* AlGa₃P₄ [P-43m], point defect Rh_{Al}, an ordered alloy: DFT-HSE06 (remark: a charge may not be stable) highest stable charge state 2 e, minimum stable charge state -2 e
* Al₂SbAs [P-4m2], point defect Co_{Al}, an ordered alloy: DFT-HSE06 (remark: this method missed its lab check) highest stable charge state 0.00 e, minimum stable charge state -1 e